Relaxed structures from a DFT study of these cases:
- a regular Ge-Ge bond with added H near the interface of GeO2 on Ge(001) (model 2)
- a regular Ge-Ge bond near the interface of GeO2 on Ge(001) (model 2)

They can include metastable forms and reference structures, such as a clean host or a free molecule. Learned potentials proposed many of the starting structures, and made any amorphous part.

A periodic cell (Ge124H5O64, net moment 1 μB), relaxed in r2SCAN:
193
Lattice="11.3532 0 0 0 11.3532 0 -0.3471 0.6245 28.2975" pbc="T T T"
O 11.108 2.517 0.039
Ge 4.571 4.309 0.078
O 6.217 8.162 0.083
Ge 7.628 1.669 0.172
O 0.72 8.442 0.177
O 3.989 9.774 0.279
O 9.875 10.18 0.855
O 9.538 4.474 1.044
Ge 5.214 8.958 1.298
Ge 2.91 5.689 1.403
Ge 5.861 2.833 1.537
Ge 11.083 9.034 1.529
Ge 8.406 5.712 1.64
Ge 8.714 11.344 1.607
Ge 2.259 0.756 1.718
Ge 0.384 2.44 1.71
Ge 1.375 4.406 2.822
Ge 4.132 7.278 2.814
Ge 9.825 7.318 2.823
Ge 6.916 10.145 2.781
Ge 4.198 1.641 2.936
Ge 1.304 10.237 2.988
Ge 9.932 1.508 3.093
Ge 6.971 4.386 3.065
Ge 11.27 5.859 4.213
Ge 8.334 8.685 4.239
Ge 5.589 0.175 4.314
Ge 2.811 3.106 4.349
Ge 5.552 5.914 4.341
Ge 2.732 8.695 4.272
Ge 8.468 2.994 4.394
Ge 11.276 0.14 4.548
Ge 9.902 4.453 5.73
Ge 1.304 7.272 5.7
Ge 7.015 7.286 5.749
Ge 4.18 10.092 5.72
Ge 1.404 1.641 5.782
Ge 7 1.587 5.767
Ge 4.162 4.502 5.799
Ge 9.758 10.054 5.772
Ge 8.454 5.857 7.135
Ge 2.793 0.182 7.152
Ge 8.403 0.162 7.189
Ge -0.042 3.047 7.173
Ge 5.592 3.041 7.168
Ge 2.721 5.896 7.182
Ge 5.593 8.699 7.164
Ge 11.222 8.656 7.153
Ge 1.323 10.125 8.526
Ge 4.181 1.603 8.593
Ge 9.864 1.603 8.56
Ge 1.339 4.456 8.623
Ge 7.025 4.458 8.568
Ge 9.846 7.243 8.609
Ge 4.172 7.291 8.588
Ge 6.996 10.115 8.614
Ge 2.76 3.019 10.024
Ge 8.445 3.033 9.96
Ge -0.081 5.853 10.041
Ge 5.59 5.853 10.005
Ge 2.74 8.728 9.953
Ge 8.415 8.668 10.005
Ge -0.062 11.544 9.985
Ge 5.598 11.559 10.015
Ge 7.017 1.662 11.4
Ge 9.844 4.409 11.428
Ge 1.365 7.31 11.397
Ge 4.156 10.125 11.385
Ge 9.873 10.092 11.372
Ge 1.335 1.609 11.463
Ge 4.183 4.431 11.451
Ge 6.984 7.274 11.455
Ge 8.427 11.529 12.704
Ge 8.424 5.822 12.833
Ge 2.777 5.906 12.821
Ge -0.057 8.694 12.816
Ge 5.517 8.704 12.838
Ge 2.803 11.539 12.843
Ge -0.098 3.029 12.895
Ge 5.608 3.035 12.897
Ge 6.984 10.191 14.121
Ge 9.785 1.514 14.202
Ge 1.334 4.551 14.247
Ge 9.909 7.216 14.205
Ge 1.408 10.079 14.229
Ge 4.227 1.55 14.321
Ge 7.029 4.457 14.348
Ge 4.138 7.284 14.351
Ge 8.281 8.582 15.363
Ge 2.815 3.127 15.534
Ge -0.02 11.52 15.54
Ge 8.366 2.894 15.644
Ge 5.915 6.221 15.733
Ge -0.112 5.892 15.788
Ge 2.688 8.655 15.783
Ge 5.681 11.458 15.757
O 7.06 7.524 16.093
H 3.658 3.967 16.504
Ge 1.158 1.899 16.762
O 8.878 9.334 16.837
Ge 10.038 4.071 16.926
Ge 7.009 1.594 17.209
Ge 4.32 9.853 17.151
Ge 1.058 7.494 17.3
Ge 10.391 10.111 17.273
O 0.002 3.027 17.511
O 5.524 5.919 17.453
O 0.07 8.831 17.937
O 5.82 2.66 18.068
H 3.524 11.124 18.07
O 4.75 8.608 18.34
O 9.15 4.311 18.438
O 9.926 11.237 18.539
Ge 2.423 0.949 18.565
O 1.676 6.653 18.747
Ge 5.508 7.099 18.76
O 7.267 10.283 18.944
Ge 8.277 11.746 18.924
O 3.274 2.28 19.38
Ge 5.001 2.411 19.596
O 1.37 11.35 19.585
O 6.937 7.58 19.678
O 4.524 6.238 19.933
Ge 9.782 4.336 20.06
O 5.516 0.834 20.17
O 10.704 5.824 20.208
H 8.389 1.071 20.288
Ge 1.1 5.965 20.256
Ge 7.292 9.185 20.291
O 1.766 4.352 20.547
O 10.736 2.946 20.564
O 5.344 3.588 20.825
O 8.316 4.177 20.975
O 8.871 9.096 21.002
Ge 5.047 5.247 21.266
Ge 1.002 11.4 21.288
Ge 0.854 3.176 21.495
O 10.661 11.139 21.502
O 1.504 6.948 21.645
O 6.298 9.903 21.57
O 1.571 1.621 21.817
Ge 5.705 11.53 21.78
O 1.818 10.027 21.962
O 6.438 5.856 22.124
O 3.932 8.274 22.321
Ge 9.697 9.936 22.3
O 3.755 5.343 22.43
Ge 7.865 4.921 22.478
O 6.548 1.402 22.671
Ge 2.921 6.853 22.661
O 4.219 11.282 22.651
Ge 3.298 9.826 22.834
O 9.237 5.886 22.944
O 0.498 3.834 23.074
O 10.403 8.592 23.152
O 8.678 10.884 23.358
O 7.563 3.793 23.762
Ge 9.374 7.362 23.855
O 7.726 7.97 24.001
Ge 6.719 2.326 24.141
O 0.567 11.027 24.21
O 2.602 6.921 24.381
H 1.266 10.374 24.395
O 2.926 9.705 24.56
Ge 0.892 3.323 24.7
O 2.516 2.678 24.77
O 5.289 2.815 25.007
Ge 8.423 11.19 25.057
O 7.781 1.456 25.216
O 10.288 7.082 25.297
O 5.095 8.115 25.312
O -0.19 2.119 25.366
Ge 3.342 8.179 25.361
Ge 6.807 8.462 25.413
O 0.737 4.787 25.61
O 7.124 10.17 25.655
Ge 0.089 11.775 25.711
Ge 3.816 2.727 25.928
O 9.839 11.13 26.089
Ge 10.761 5.712 26.244
O 9.336 4.733 26.541
O 7.523 7.496 26.679
O 3.874 1.283 26.93
O 2.533 8.122 26.887
O 1.278 11.387 26.938
O 3.534 4.119 26.956
H 6.6 1.812 27.203
O 5.333 6.093 27.635
O 0.07 6.435 27.68
Ge 2.692 11.786 27.942
Ge 9.151 3.86 28.058
Ge 6.613 7.199 28.148
Ge 1.313 7.619 28.081

A periodic cell (Ge124H5O64, charge +1), relaxed in r2SCAN:
193
Lattice="11.3532 0 0 0 11.3532 0 -0.3471 0.6245 28.2975" pbc="T T T"
O 11.133 2.528 0.059
Ge 4.57 4.351 0.124
O 6.231 8.181 0.092
Ge 7.651 1.693 0.188
O 0.703 8.462 0.164
O 4.013 9.808 0.313
O 9.893 10.21 0.872
O 9.568 4.512 1.024
Ge 5.246 8.985 1.312
Ge 2.916 5.762 1.388
Ge 11.098 9.055 1.533
Ge 5.881 2.86 1.551
Ge 8.425 5.735 1.628
Ge 8.738 11.376 1.627
Ge 2.279 0.779 1.727
Ge 0.409 2.467 1.727
Ge 1.396 4.45 2.812
Ge 4.152 7.313 2.826
Ge 9.837 7.338 2.827
Ge 6.941 10.171 2.796
Ge 4.218 1.663 2.944
Ge 1.325 10.256 2.992
Ge 9.958 1.534 3.111
Ge 7 4.41 3.071
Ge 11.285 5.882 4.218
Ge 8.352 8.705 4.248
Ge 5.606 0.198 4.326
Ge 2.831 3.139 4.345
Ge 5.572 5.936 4.343
Ge 2.751 8.721 4.285
Ge 8.49 3.017 4.406
Ge -0.053 0.158 4.558
Ge 9.924 4.472 5.742
Ge 1.321 7.292 5.706
Ge 4.198 10.115 5.734
Ge 7.02 1.608 5.776
Ge 1.426 1.667 5.786
Ge 4.182 4.525 5.804
Ge 7.032 7.306 5.76
Ge 9.777 10.073 5.778
Ge 8.472 5.873 7.144
Ge 2.811 0.208 7.166
Ge 8.424 0.181 7.197
Ge -0.02 3.063 7.186
Ge 5.612 3.065 7.172
Ge 2.736 5.913 7.19
Ge 5.611 8.719 7.177
Ge 11.236 8.673 7.158
Ge 1.335 10.139 8.528
Ge 4.205 1.632 8.6
Ge 9.884 1.617 8.573
Ge 1.358 4.471 8.64
Ge 7.046 4.473 8.579
Ge 4.187 7.307 8.596
Ge 9.865 7.255 8.615
Ge 7.02 10.134 8.624
Ge 5.622 0.235 10.017
Ge 2.784 3.036 10.041
Ge 8.468 3.05 9.977
Ge 5.613 5.874 10.01
Ge 2.745 8.737 9.958
Ge 8.433 8.674 10.01
Ge -0.041 11.552 9.995
Ge -0.071 5.863 10.058
Ge 7.045 1.675 11.418
Ge 1.38 7.313 11.414
Ge 9.899 10.082 11.376
Ge 4.163 10.155 11.361
Ge 1.357 1.617 11.467
Ge 9.852 4.427 11.457
Ge 4.214 4.456 11.463
Ge 7.002 7.287 11.469
Ge 8.46 11.523 12.705
Ge 2.797 5.914 12.845
Ge -0.047 8.681 12.844
Ge 5.512 8.736 12.805
Ge 2.819 11.538 12.847
Ge -0.073 3.033 12.896
Ge 5.657 3.083 12.918
Ge 8.42 5.835 12.875
Ge 7.002 10.167 14.102
Ge 9.831 1.496 14.19
Ge 1.426 10.076 14.239
Ge 4.227 1.608 14.291
Ge 1.369 4.529 14.262
Ge 9.917 7.207 14.252
Ge 4.18 7.319 14.338
Ge 7.039 4.489 14.438
Ge 8.276 8.578 15.402
Ge 8.44 2.884 15.631
Ge 2.848 3.133 15.586
Ge 0.026 11.526 15.551
Ge 5.863 11.692 15.651
Ge -0.102 5.82 15.792
Ge 5.886 6.3 15.809
Ge 2.651 8.593 15.789
O 7.109 7.511 16.2
H 3.712 3.984 16.524
H 5.055 10.579 16.634
Ge 1.279 1.806 16.827
O 8.821 9.494 16.798
Ge 10.155 3.947 16.947
Ge 7.145 1.649 17.3
Ge 1.011 7.42 17.294
Ge 10.399 10.111 17.256
O 5.208 6.192 17.46
Ge 3.758 9.89 17.536
O 0.104 2.914 17.599
O -0.019 8.742 17.883
O 5.925 2.697 18.131
O 9.151 4.175 18.377
Ge 2.576 0.578 18.506
O 9.983 11.218 18.547
O 4.444 8.787 18.724
O 1.67 6.646 18.755
Ge 5.239 7.215 18.889
O 7.283 10.306 19.029
Ge 8.354 11.723 19.016
O 3.47 1.84 19.367
O 1.453 11.037 19.515
Ge 5.113 2.346 19.645
O 6.737 7.629 19.701
Ge 9.66 4.384 20.029
O 4.353 6.202 20.003
O 10.634 5.839 20.064
Ge 1.028 5.894 20.214
H 8.563 1.089 20.332
O 5.984 1.022 20.388
O 1.623 4.239 20.428
Ge 7.219 9.18 20.358
O 10.489 2.995 20.708
O 8.107 4.461 20.784
O 5.163 3.571 20.862
O 8.787 8.971 21.052
Ge 0.905 11.257 21.167
Ge 4.891 5.217 21.338
Ge 0.726 3.098 21.448
O 10.553 11.048 21.375
O 1.434 1.52 21.583
O 1.337 6.813 21.667
O 6.286 9.875 21.685
Ge 5.603 11.47 21.831
O 3.892 11.138 21.89
O 1.542 9.875 22.01
O 3.786 8.165 22.169
O 6.252 5.812 22.258
Ge 9.644 9.876 22.294
Ge 7.727 4.898 22.426
O 3.574 5.264 22.474
Ge 3.161 9.739 22.609
Ge 2.768 6.795 22.666
O 9.104 5.784 23.023
O 0.559 3.739 23.053
O 10.355 8.536 23.144
O 5.928 0.97 23.296
O 8.695 10.914 23.342
O 7.5 3.451 23.352
Ge 9.312 7.313 23.852
O 7.689 7.98 23.98
Ge 6.629 2.254 24.244
O 0.602 11.108 24.196
H 1.361 10.514 24.331
O 2.519 7.026 24.377
O 3.062 9.801 24.38
Ge 0.963 3.315 24.697
O 2.612 2.725 24.771
Ge 8.448 11.207 25.054
O 7.843 1.489 25.236
O 5.411 3.022 25.236
O 10.249 7.061 25.28
O 5.084 8.133 25.308
Ge 3.342 8.293 25.285
Ge 6.797 8.489 25.404
O -0.104 2.154 25.453
O 0.776 4.83 25.513
O 7.16 10.183 25.669
Ge 0.128 11.79 25.727
Ge 3.849 2.795 25.999
O 9.877 11.138 26.072
Ge 10.803 5.71 26.209
O 9.392 4.714 26.528
O 7.507 7.503 26.659
O 2.498 8.311 26.8
O 1.334 11.368 26.93
O 3.907 1.317 26.952
O 3.46 4.14 27.052
H 6.624 1.798 27.237
O 5.333 6.109 27.643
O 0.152 6.454 27.617
Ge 1.347 7.69 28.013
Ge 2.719 11.809 27.951
Ge 9.183 3.875 28.059
Ge 6.618 7.215 28.14

A periodic cell (Ge124H5O64, net moment 1 μB), relaxed in r2SCAN:
193
Lattice="11.3532 0 0 0 11.3532 0 -0.3471 0.6245 28.2975" pbc="T T T"
O 11.128 2.51 0.064
Ge 4.572 4.334 0.126
O 6.227 8.166 0.107
Ge 7.646 1.671 0.197
O 0.713 8.449 0.171
O 4.016 9.793 0.3
O 9.888 10.186 0.884
O 9.562 4.49 1.034
Ge 5.237 8.972 1.322
Ge 2.915 5.741 1.397
Ge 11.099 9.034 1.542
Ge 5.876 2.84 1.559
Ge 8.421 5.715 1.64
Ge 8.735 11.355 1.639
Ge 2.276 0.759 1.736
Ge 0.405 2.447 1.734
Ge 1.393 4.429 2.824
Ge 4.148 7.295 2.839
Ge 9.837 7.317 2.836
Ge 6.936 10.152 2.811
Ge 4.214 1.643 2.956
Ge 1.321 10.236 3.004
Ge 9.954 1.515 3.123
Ge 6.995 4.389 3.08
Ge 11.281 5.861 4.234
Ge 5.6 0.177 4.344
Ge 2.745 8.702 4.302
Ge 8.352 8.681 4.261
Ge 8.483 2.996 4.422
Ge 2.826 3.117 4.36
Ge 5.57 5.912 4.358
Ge 11.296 0.138 4.572
Ge 1.318 7.272 5.724
Ge 1.422 1.645 5.803
Ge 7.015 1.585 5.795
Ge 4.18 4.499 5.821
Ge 9.918 4.452 5.758
Ge 7.035 7.278 5.773
Ge 4.192 10.093 5.756
Ge 9.774 10.051 5.795
Ge 2.802 0.187 7.191
Ge -0.027 3.042 7.202
Ge 5.604 3.035 7.198
Ge 8.469 5.848 7.173
Ge 2.738 5.892 7.205
Ge 5.612 8.689 7.189
Ge 11.233 8.651 7.182
Ge 8.418 11.51 7.216
Ge 4.197 1.601 8.636
Ge 9.877 1.596 8.589
Ge 7.038 4.443 8.606
Ge 1.359 4.45 8.648
Ge 9.866 7.234 8.646
Ge 4.193 7.28 8.615
Ge 1.326 10.12 8.559
Ge 7.015 10.1 8.64
Ge 8.457 3.013 10.001
Ge 5.604 5.84 10.044
Ge 2.759 8.721 9.972
Ge 8.426 8.652 10.042
Ge -0.06 11.536 10.026
Ge 5.611 11.532 10.045
Ge 2.772 3.02 10.065
Ge -0.052 5.843 10.079
Ge 7.033 1.616 11.434
Ge 1.415 7.297 11.43
Ge 4.162 10.106 11.424
Ge 9.877 10.073 11.416
Ge 1.351 1.597 11.494
Ge 4.197 4.426 11.505
Ge 9.863 4.399 11.454
Ge 6.997 7.255 11.497
Ge -0.005 8.692 12.829
Ge 8.409 11.474 12.78
Ge -0.09 3.008 12.919
Ge 5.618 2.988 12.918
Ge 8.452 5.81 12.867
Ge 2.822 5.918 12.908
Ge 5.499 8.662 12.882
Ge 2.818 11.531 12.883
Ge 9.8 1.481 14.223
Ge 9.957 7.234 14.199
Ge 6.917 10.143 14.199
Ge 7.041 4.405 14.332
Ge 1.339 4.536 14.269
Ge 1.428 10.08 14.274
Ge 4.229 1.538 14.378
Ge 4.177 7.289 14.499
Ge 8.3 8.549 15.366
Ge 8.376 2.856 15.639
Ge 2.819 3.13 15.577
Ge -0.001 11.522 15.577
Ge -0.106 5.882 15.791
Ge 6.012 6.121 15.794
Ge 2.692 8.717 15.907
Ge 5.641 11.44 15.869
O 7.368 7.223 16.063
H 3.667 3.986 16.528
Ge 1.155 1.915 16.816
O 8.814 9.419 16.81
Ge 10.026 4.063 16.906
Ge 7.041 1.575 17.244
Ge 1.034 7.484 17.314
Ge 4.387 9.813 17.3
Ge 10.366 10.099 17.275
O -0.012 3.041 17.55
O 5.849 5.639 17.512
O 5.063 8.176 17.619
O -0.041 8.754 17.935
O 5.839 2.64 18.081
Ge 2.575 0.75 18.442
O 9.077 4.291 18.376
O 9.93 11.216 18.552
Ge 5.651 6.942 18.687
H 4.197 10.319 18.746
O 1.658 6.671 18.775
O 7.274 10.266 19.027
Ge 8.292 11.735 18.981
O 3.374 1.998 19.45
O 1.438 11.197 19.459
Ge 5.063 2.377 19.623
O 6.911 7.568 19.741
O 4.541 6.227 19.852
Ge 9.641 4.412 20.014
O 10.601 5.875 20.103
Ge 0.994 5.933 20.221
O 5.894 0.992 20.317
H 8.494 1.068 20.32
O 1.598 4.281 20.425
Ge 7.284 9.158 20.366
O 10.489 3.018 20.671
O 5.271 3.599 20.836
O 8.11 4.445 20.82
O 8.835 9 21.104
Ge 0.92 11.323 21.12
Ge 4.962 5.259 21.243
Ge 0.711 3.135 21.44
O 10.573 11.101 21.383
O 6.277 9.861 21.645
O 1.415 1.565 21.653
O 1.323 6.847 21.678
Ge 5.623 11.471 21.798
O 1.559 9.923 21.941
O 3.916 11.183 21.996
O 3.784 8.199 22.138
O 3.591 5.3 22.314
O 6.263 5.843 22.262
Ge 9.698 9.926 22.321
Ge 7.742 4.94 22.444
Ge 2.791 6.809 22.617
Ge 3.146 9.76 22.608
O 0.538 3.788 23.049
O 9.127 5.842 23.002
O 6.064 1.009 23.209
O 10.391 8.585 23.195
O 8.724 10.942 23.367
O 7.542 3.551 23.465
Ge 9.334 7.351 23.858
O 7.705 8.007 23.997
Ge 6.656 2.283 24.235
O 0.568 11.06 24.204
O 2.596 6.956 24.348
H 1.313 10.45 24.341
O 2.998 9.755 24.377
Ge 0.95 3.323 24.679
O 2.601 2.735 24.759
Ge 8.448 11.227 25.072
O 5.392 2.996 25.211
O 7.839 1.506 25.258
O 10.249 7.063 25.297
O 5.088 8.167 25.314
Ge 3.34 8.256 25.273
O -0.106 2.141 25.419
Ge 6.803 8.504 25.416
O 0.764 4.817 25.537
O 7.161 10.2 25.685
Ge 0.124 11.783 25.724
Ge 3.839 2.786 25.987
O 9.869 11.158 26.103
Ge 10.788 5.703 26.221
O 9.379 4.706 26.54
O 7.504 7.507 26.668
O 2.482 8.256 26.782
O 3.893 1.309 26.944
O 1.331 11.367 26.928
O 3.465 4.131 27.047
H 6.615 1.782 27.245
O 5.334 6.096 27.647
O 0.132 6.44 27.636
Ge 1.343 7.666 28.02
Ge 2.715 11.799 27.954
Ge 9.176 3.856 28.066
Ge 6.618 7.203 28.149

A periodic cell (Ge124H5O64, charge -1), relaxed in r2SCAN:
193
Lattice="11.3532 0 0 0 11.3532 0 -0.3471 0.6245 28.2975" pbc="T T T"
O 11.104 2.511 0.042
Ge 4.569 4.307 0.08
O 6.238 8.175 0.088
Ge 7.624 1.666 0.182
O 0.713 8.43 0.168
O 4 9.775 0.268
O 9.87 10.175 0.858
O 9.537 4.478 1.038
Ge 5.221 8.961 1.3
Ge 2.907 5.683 1.418
Ge 5.859 2.835 1.545
Ge 11.083 9.03 1.528
Ge 8.405 5.711 1.648
Ge 8.712 11.341 1.617
Ge 2.261 0.756 1.712
Ge 0.383 2.438 1.714
Ge 1.366 4.404 2.833
Ge 4.135 7.282 2.82
Ge 9.821 7.319 2.828
Ge 6.911 10.147 2.793
Ge 4.191 1.645 2.941
Ge 1.303 10.237 2.987
Ge 9.93 1.509 3.1
Ge 6.969 4.386 3.075
Ge 11.262 5.862 4.224
Ge 8.331 8.686 4.249
Ge 5.58 0.18 4.323
Ge 2.73 8.7 4.281
Ge 8.463 2.994 4.408
Ge 2.803 3.106 4.361
Ge 5.551 5.915 4.353
Ge 11.276 0.14 4.555
Ge 9.892 4.459 5.746
Ge 1.296 7.279 5.706
Ge 4.17 10.105 5.736
Ge 1.395 1.646 5.798
Ge 6.987 1.59 5.778
Ge 4.153 4.505 5.81
Ge 7.012 7.29 5.764
Ge 9.751 10.059 5.781
Ge 2.78 0.196 7.181
Ge 8.391 0.166 7.199
Ge 5.58 3.045 7.184
Ge -0.051 3.055 7.191
Ge 2.713 5.906 7.191
Ge 8.446 5.861 7.162
Ge 5.588 8.709 7.175
Ge 11.213 8.661 7.165
Ge 1.301 10.135 8.543
Ge 4.17 1.62 8.628
Ge 9.844 1.612 8.568
Ge 1.332 4.47 8.638
Ge 7.006 4.463 8.588
Ge 4.16 7.307 8.594
Ge 9.843 7.251 8.633
Ge 6.988 10.12 8.633
Ge 8.426 3.035 9.977
Ge 5.57 5.871 10.017
Ge 2.734 8.748 9.962
Ge 8.406 8.672 10.031
Ge -0.093 11.553 9.999
Ge 5.584 11.557 10.041
Ge 2.747 3.05 10.06
Ge -0.076 5.867 10.07
Ge 7.005 1.656 11.422
Ge 9.828 4.42 11.433
Ge 1.382 7.334 11.422
Ge 4.135 10.129 11.421
Ge 9.851 10.102 11.406
Ge 1.311 1.613 11.462
Ge 4.169 4.482 11.494
Ge 6.963 7.278 11.474
Ge 8.414 5.831 12.844
Ge -0.039 8.721 12.834
Ge 8.369 11.496 12.759
Ge -0.126 3.029 12.891
Ge 5.586 3.044 12.895
Ge 2.794 5.981 12.906
Ge 5.511 8.706 12.873
Ge 2.786 11.58 12.856
Ge 9.748 1.518 14.2
Ge 1.286 4.584 14.225
Ge 9.888 7.261 14.191
Ge 6.841 10.256 14.216
Ge 4.248 1.56 14.329
Ge 7.034 4.428 14.34
Ge 1.422 10.101 14.265
Ge 4.155 7.371 14.498
Ge 8.232 8.625 15.334
Ge 2.798 3.166 15.463
Ge -0.033 11.548 15.529
Ge 8.292 2.816 15.675
Ge -0.194 5.865 15.773
Ge 5.981 6.18 15.764
Ge 2.816 8.902 15.94
Ge 5.26 11.223 15.894
O 7.227 7.385 16.104
H 3.61 4.016 16.456
Ge 1.171 1.926 16.717
O 8.84 9.425 16.78
Ge 10.001 4.009 16.892
Ge 6.837 1.423 17.096
Ge 1.038 7.496 17.179
Ge 10.376 10.128 17.25
O -0.001 3.015 17.512
O 5.797 5.71 17.492
O 0.013 8.797 17.872
H 3.594 11.364 18.039
O 5.863 2.583 18.132
O 4.882 8.279 18.089
O 9.15 4.316 18.415
Ge 2.465 1.001 18.492
Ge 3.396 9.181 18.456
O 9.897 11.198 18.559
O 1.685 6.739 18.721
Ge 5.68 6.896 18.777
Ge 8.212 11.698 18.823
O 7.252 10.197 18.971
O 3.279 2.311 19.368
O 1.402 11.38 19.509
Ge 5.006 2.341 19.623
O 7.007 7.497 19.768
O 4.617 6.102 19.933
Ge 9.766 4.372 20.031
O 5.405 0.733 20.221
H 8.286 1.071 20.174
O 10.696 5.858 20.175
Ge 1.09 5.995 20.198
Ge 7.344 9.131 20.322
O 1.74 4.371 20.48
O 10.69 2.988 20.61
O 5.351 3.472 20.908
O 8.277 4.274 20.924
O 8.918 9.046 21.045
Ge 1.04 11.419 21.209
Ge 5.051 5.136 21.314
Ge 0.853 3.205 21.462
O 10.713 11.111 21.472
O 1.507 6.946 21.617
O 6.334 9.839 21.603
O 1.565 1.643 21.774
Ge 5.733 11.466 21.815
O 1.897 10.067 21.885
O 6.383 5.759 22.258
O 3.925 8.234 22.31
Ge 9.759 9.925 22.302
O 3.703 5.28 22.408
Ge 7.881 4.902 22.491
Ge 2.911 6.81 22.644
O 6.6 1.351 22.67
Ge 3.311 9.794 22.839
O 4.312 11.204 22.792
O 9.252 5.876 22.948
O 0.571 3.867 23.059
O 10.446 8.584 23.183
O 8.743 10.879 23.362
O 7.682 3.71 23.74
Ge 9.397 7.352 23.855
O 7.744 7.949 23.998
Ge 6.765 2.289 24.131
O 0.577 11.001 24.184
O 2.622 6.858 24.374
H 1.252 10.321 24.372
O 2.864 9.633 24.543
Ge 0.934 3.32 24.676
O 2.555 2.671 24.761
O 5.332 2.818 24.98
Ge 8.461 11.165 25.059
O 7.792 1.417 25.238
O -0.152 2.104 25.319
O 10.3 7.06 25.303
O 5.093 8.133 25.292
Ge 3.337 8.131 25.353
Ge 6.815 8.441 25.403
O 0.753 4.762 25.62
O 7.163 10.141 25.655
Ge 0.123 11.764 25.684
Ge 3.861 2.725 25.912
O 9.878 11.124 26.093
Ge 10.772 5.685 26.246
O 9.342 4.713 26.538
O 7.512 7.469 26.675
O 3.908 1.288 26.926
O 3.573 4.12 26.935
O 2.54 8.075 26.886
O 1.318 11.386 26.909
H 6.602 1.814 27.208
O 5.312 6.117 27.65
O 0.076 6.412 27.683
Ge 2.714 11.794 27.932
Ge 9.146 3.854 28.063
Ge 1.311 7.604 28.088
Ge 6.612 7.201 28.157
